Simulation summary

[r2SCAN+rVV10] Mo(110) surface, no adsorbates or surface termination groups, reaction AlMe2(OiPr) → AlMe(OiPr)* + Me* (dissociative adsorption), 1.12 nm² simulation cell (remark: the saddle covers only a later part of the step): transition-state interatomic distance of the Al–C bond broken in the reaction = 2.98 Å, minimum possible magnitude of the imaginary frequency at the saddle point = 186 cm⁻¹
[r2SCAN+SOC] fcc iridium (Fm-3m) (remark: not checked against measurements): total Fermi surface area, summed over both spins = 77.5 Å⁻², Fermi velocity averaged over the Fermi surface = 8.19 ×10⁵ m/s, density of states at the Fermi level = 0.869 states/(eV atom)
[RPBE on r2SCAN+rVV10 geometries] a shorted capacitor of polar (Pca21) HfO2 (001) between Mo-ended MoN(0001) electrodes, 8 cation planes thick, NiAs-type MoN strained to fit the film, abrupt single-domain model, polarization counted from cubic fluorite (remark: not checked against measurements; the electrode is strained by up to 5.7%): out-of-plane electric field E_z inside the film (negative if antiparallel to P) = 2.4 MV/cm
[harmonic transition-state theory on RPBE//rev-vdW-DF2] CHCHN(a) → C2H2(a) + N(a) on the Si-terminated (111) face of NiSi2 (remark: the surface itself rearranges): log10 of the forward rate constant in s⁻¹ at 200 °C = -7.0, log10 of the forward rate constant in s⁻¹ at 300 °C = -3.5, log10 of the forward rate constant in s⁻¹ at 400 °C = -1.1, log10 of the site-normalized backward rate constant in s⁻¹ at unit coverages, 300 °C = 6.5
[ωB97M-V without VV10//ωB97X-D3(BJ)] gaseous Ir(NH2)3, name: triamidoiridium: μ = 0.00 D
[ωB97X-D3(BJ)] gaseous RhCl⁺, quartet, cation of: rhodium monochloride: Rh partial atomic charge (Hirshfeld) = 0.94 e, Cl partial atomic charge (Hirshfeld) = 0.06 e, integrated spin density on the Rh atom (Hirshfeld partitioning) = 2.41, integrated spin density on the Cl atom (Hirshfeld partitioning) = 0.59
[ωB97M-V//ωB97X-D3(BJ)] gas-phase dissociation Fe(CO)4(NCMe)⁺ → Fe(CO)3(NCMe) + CO⁺, NCMe: acetonitrile (remark: not checked against measurements; the double hybrid and the other functionals disagree; far from the other functionals): dissociation energy at 0 K = 9.01 eV
[r2SCAN meta-GGA] AlN (wurtzite), Li content 8.33% and Ti content 16.7% of cation sites, zero stress, one Al36Ti8Li4N48 special quasirandom structure (SQS): ε_⊥^S (static, E ⊥ c) = 9.46, ε_33^S (static) = 11.61
[r2SCAN ΔSCF on r2SCAN+rVV10 geometries] amorphous Al2O3 with 7.2 OH per nm², C atom (bonded to 3 H and C) of intact adsorbed Si(nPr)Cl3, coverage 0.90 per nm² (remark: not checked against measurements; one small patch, and a learned potential made the glass; the surface is metastable, as it has a lower form; at best metastable, as a reacted form is lower; a bond of the surface opens): core-level C 1s binding-energy shift (relative to C bonded to 3 H and C in gaseous Si(nPr)Cl3) = -1.01 eV, initial-state part of the C 1s shift (relative to C bonded to 3 H and C in gaseous Si(nPr)Cl3) = -0.30 eV, final-state (screening) part of the C 1s shift (relative to C bonded to 3 H and C in gaseous Si(nPr)Cl3) = -0.71 eV
[rev-vdW-DF2] Cu(111) with adsorbed CH3C(CH3)NC(CH3)N (remark: this method missed its lab check): ΔE_form with CH4, NH3 and H2 gases as the energy reference = 5.17 eV
[rev-vdW-DF2] the reaction CH3C(CH2)NCHC* → CH3C(CH)NCHC* + H* on Si-terminated CoSi2(111) (remark: not checked against measurements): reaction energy with each species adsorbed separately = -0.42 eV
[rev-vdW-DF2] OH-terminated amorphous SiO2 (4.1 OH nm⁻²), band of the bend of OH bonded to Si (mixed with the Si-O stretch of OH bonded to Si; the 3rd highest in wavenumber of 4 such; 2 modes per cell), slab model with a cell area of 1.5 nm² (remark: not checked against measurements; one small patch, and a learned potential made the glass): IR intensity per cell with the field normal to the surface = 220 km/mol
[PBEsol on r2SCAN+rVV10 geometries] rutile-phase TiO2 containing 2 In and 2 Ta in place of Ti atoms per 8 formula units, lowest arrangement found, stress-free, space group Ima2, the ideal rutile cell's axes a ≤ b (remark: not checked against measurements): average a-axis dynamical effective charge of titanium = 6.13 e, mean Born effective charge Z*_bb of Ti = 6.13 e, average dynamical effective charge of titanium in the c direction = 6.44 e, average a-axis dynamical effective charge of tantalum = 6.59 e, mean Born effective charge Z*_bb of Ta = 6.59 e, average dynamical effective charge of tantalum in the c direction = 8.64 e
[transition-state theory on PBE0-D3(BJ)] gas-phase reaction TaH5 + HF → TaH4F + H2 (remark: not checked against measurements; the reactants first form a complex; the barrier from the reactants' complex may be much higher): log10 of the rate per molecule in s⁻¹ at a co-reactant partial pressure of 100 Pa and 400 °C = 6.4
[r2SCAN ΔSCF] amorphous InGaZnO4 of low density (4.75 g/cm³), O atom (of a hydroxyl; neighbours Zn at 1.91 Å (which has 4 O), In at 2.26 Å (4 O); H at 0.977 Å; 0.98 Å from the defect) at interstitial H (charge -1; as a hydroxyl; nearest metals Zn at 2.3 Å, Ga at 2.3 Å, In at 2.6 Å, In at 2.8 Å and In at 2.8 Å) (remark: a learned potential made the glass; it may ionize in a larger cell; metals trap two of the electrons, and in HSE06 such forms are almost never as stable as charge +1; includes a lasting rearrangement of the glass; without the cell's charged background, about 0.2 eV higher per unit of positive charge): O 1s chemical shift in binding energy, referenced to the average of all O sites in the defect-free film = -0.10 eV
[r2SCAN+rVV10] GaN(0001) surface with 75% of the surface Ga sites terminated by NH2 and 25% by NH3, band of the N-H stretch of hydrogen-bonded NH3 bonded to Ga (mixed with the N-H stretch of hydrogen-bonded NH2 bonded to Ga; the highest in wavenumber of 3 such; 3 modes per cell), slab model with a cell area of 1.0 nm² (remark: the slab has an unscreened polarization field): harmonic frequency ω of the band's lowest-frequency mode = 3348 cm⁻¹, ν̃_harm of the band's highest-wavenumber component = 3353 cm⁻¹
[rev-vdW-DF2] single H_Si defect 0.6 Å beneath the Si-terminated (111) surface of C54-TiSi2, axes a < b < c, H sits at the side of the vacancy, whose formation is included (remark: this method missed its lab check on pure metals; the clean surface is partly reconstructed): substitution energy (H taken from gaseous ½ H2, Si returned to solid Si) = 0.87 eV, impurity segregation energy, E(this site) − E(same site type 4.4 Å deep) = -1.01 eV
[scalar-relativistic CCSD(T)] free pair of neutral calcium and antimony atoms, lowest-energy state found, zero impact parameter, as a function of c.m. collision energy (remark: not checked against measurements): apsis of the collision at 1 eV = 2.299 Å, apsis of the collision at 3 eV = 2.103 Å, apsis of the collision at 10 eV = 1.777 Å, apsis of the collision at 30 eV = 1.469 Å, apsis of the collision at 100 eV = 1.147 Å, apsis of the collision at 300 eV = 0.857 Å
[RPBE on r2SCAN geometries] added Ir atom in a-W39Si23N38, starting positions at the largest voids, after relaxation, mean over sites (remark: not checked against measurements; a learned potential made the glass; the glass settled further at some sites): dissolution energy relative to bulk Ir = 0.46 eV
[r2SCAN+rVV10] zinc blende gallium antimonide (F-43m), molybdenum-for-gallium substitution (Mo_Ga) (remark: the spin is unsure): unpaired electron count at charge +1 = 2, unpaired electron count at charge 0 = 3, Mo local moment for q = +1 (PAW sphere) = 1.90 Bohr magnetons, Mo local moment for q = 0 (PAW sphere) = 2.35 Bohr magnetons
[rev-vdW-DF2] solid Mo(C11H19N2)2(NtBu)2 (C11H19N2 has SMILES CC(C)(C)c1cc(C(C)(C)C)[n-]n1), crystal of discrete molecules packed in P21/c, 4 f.u. in the primitive cell: calculated density = 1.175 g cm⁻³, unique-axis cell parameter = 10.833 Å
[r2SCAN ΔSCF] amorphous In-Zn oxide (In:Zn = 1:1), O atom (neighbours Zn at 2.00 Å (which has 3 O), Zn at 2.02 Å (5 O), In at 2.06 Å (5 O), In at 2.14 Å (5 O); 2.75 Å from the defect) at an O vacancy holding one H (charge +1; as H on metal; the missing O was bonded to 3 In and 1 Zn; nearest metals Zn at 1.9 Å, In at 2.2 Å, In at 2.6 Å, In at 2.7 Å and Zn at 2.7 Å) (remark: not checked against measurements; a learned potential made the glass; without the cell's charged background, about 0.2 eV higher per unit of positive charge): O 1s chemical shift in binding energy, referenced to the average of all O sites in the defect-free film = 0.32 eV
[rev-vdW-DF2] SnSe2/In2S3 heterobilayer with polar α-In2Se3-type In2S3, 1×1 on 1×1 supercell, polar layer strained to match, on reversing its polarization from pointing away from SnSe2 to pointing toward it (remark: not checked against measurements): area-normalised change in total energy = 1.02 meV Å⁻², change in electrostatic potential discontinuity (vacuum above the slab minus vacuum below it) = 2.759 V, atom-averaged electrostatic potential shift, SnSe2 minus polar layer = 1.322 V
[LAK on r2SCAN geometries] amorphous In-Ga-Zn oxide (In:Ga:Zn = 2:1:1), O atom (bonded to 2 In and 1 Zn at 1.98 to 2.20 Å), defect-free, quenched sample 1 (remark: such values missed their lab check; a learned potential made the glass): electric quadrupole coupling constant C_Q of the O-17 nucleus = 1.71 MHz
[HISS] N DB with two Si back bonds near the Si3N4/Al0.25Ga0.75N interfaces on the polar faces, 3.3 Å into the amorphous Si3N4 from interface 1, the metal face, (0001), of Al0.25Ga0.75N against Si3N4, total charge 0, reaction: N• + H2 → N-H + H (remark: one path at one site in one model; not checked against measurements): ΔE‡ (forward) = 0.37 eV, backward barrier = 0.97 eV, ΔE = E_final − E_initial = -0.60 eV
[r2SCAN+rVV10] a free-standing (100) film of 8 cation layers cut from anatase (I41/amd) TiO2, 2×1 cell, with 4 × (O replaced by NH) on each face per 72 Å² cell (remark: not checked against measurements; sensitive to the arrangement of H; the k-mesh can miss a band edge): electron affinity (EA) based on the bulk conduction band edge, averaged over the top and bottom surfaces = 4.10 eV
[RPBE//rev-vdW-DF2] cyclo[CCHCHCHCHCH](ads) on Mo3Si(110), Si-terminated (remark: the same calculation in rev-vdW-DF2 missed its lab check): formation energy referenced to gas-phase CH4 and H2 = 7.94 eV
[CCSD(T)//PBE0-D3(BJ)] the gas-phase reaction ZnH(NH2) → Zn + NH3 (remark: not checked against measurements): one-step enthalpic barrier at 298 K = 262.7 kJ mol⁻¹
[transition-state theory on rev-vdW-DF2//r2SCAN+rVV10 (no better than guessing on published processes)] bare W(110) versus amorphous Si3N4 with 4.3 NH2 and 4.3 NH per nm², initial uptake of HfCl4 with no inhibitor, precursor at 10 Pa (remark: this method missed its lab check on sticking probabilities; first steps on ideal surfaces, not a film's selectivity; one patch of a glass that a learned potential made; the slab has a lower form; this approach missed its lab check on selectivity; uptake on Si3N4 may be too high; uptake on W(110) may be too high): log10 of the relative uptake rate on W(110) versus Si3N4 at 150 °C = 0.0, log10 of the relative uptake rate on W(110) versus Si3N4 at 250 °C = 0.0, log10 of the relative uptake rate on W(110) versus Si3N4 at 350 °C = 0.0
[r2SCAN+rVV10] F-substituted m-HfO2(-111), initially bare, with 5.3 O per nm² removed and 2 F added for each, reaction O(surface) + 2 HF(g) → 2 F(surface) + H2O(g), in-plane supercell area: 1.31 nm2 (remark: not checked against measurements): mean ΔE_rxn from zero up to this coverage = -2.07 eV, ΔE_r averaged over the coverage interval starting at 3.1 nm⁻² and ending at this coverage = -1.64 eV
[GGA-PBEsol] polar o-Hf0.5Zr0.5O2 with 6.25% of the cations replaced by Cd and 3.12% of the O sites left vacant as compensation, 0 GPa, Hf15Zr15Cd2O62 quasirandom supercell, single configuration, single domain, 1-axis on the long axis, 3-axis on the polarization vector as defined from cubic fluorite (remark: not checked against measurements): C11 = 345 GPa, C22 = 350 GPa, C33 = 356 GPa, C23 = 125 GPa, C13 = 118 GPa, C12 = 142 GPa
[r2SCAN ΔSCF on HSE06 geometries] amorphous Al2O3 film on amorphous InGaZnO4, In atom (bonded to 6 O at 2.05 to 2.38 Å; 3.5 Å into the amorphous InGaZnO4 from the interface) in a stack (remark: atoms' shifts narrowly missed their lab check; one small model of the interface): ΔE_B(In 3d) referenced to the average line position inside the a-InGaZnO4 layer = -0.08 eV